DFT results

Within r²SCAN+U, averaged at 300 K, Li1 Mn1 Ni1 O4 in Imma is found to have an average hole effective mass of 1.97 m0.